DFT results

Li2IrTeSe5 (P21/m) / DFT-r2SCAN / net magnetic moment 0.00 μB/atom
Ti4O4N (I4/m) / DFT-r2SCAN / net magnetic moment 0.00 μB/atom
Y2CoTi2N5 (P-1, no. 2) / DFT-r2SCAN / energy above competing phases 40 meV/atom / states at Fermi level 0.08 per eV per atom
Mn2Pd3S6 (R-3m) / DFT-r2SCAN / states at Fermi level 0.18 per eV per atom
TlTe2 (R-3m, no. 166) / DFT-r2SCAN / net magnetic moment 0.00 μB/atom
(AsF3)(BF3) (P21, no. 4) / r²SCAN+rVV10 / density 2.88 g/cm³ / energy above competing phases 14 meV/atom / cohesive energy 4.48 eV/atom
InNbTe3 (P3) / r²SCAN+rVV10 / volume 31.3 Å³/atom
BaSrBiF7 (P212121, no. 19), no spin / DFT-r2SCAN / formation energy -3.59 eV/atom
Pb4Fe3ScO4(BO3)4 (P21/c, no. 14) / r²SCAN+U+rVV10 / net magnetic moment 0.18 μB/atom
ScTiTa2B8 (Pmmm, no. 47), (102)-oriented surface / DFT-r2SCAN / surface energy 2.83 J/m2
BaYZrPdAu (C2/m, no. 12) / DFT-r2SCAN / largest atomic moment 0.42 μB / magnetisation 0.00 T / size of the spin polarisation at Fermi level 0.00 % / lead of parallel spins over the best other order -15 meV per magnetic atom
Cs3CaInSn3 (Pnma, no. 62), (101)-oriented surface / DFT-r2SCAN (remark: perhaps lowered by a distortion) / surface energy 0.16 J/m2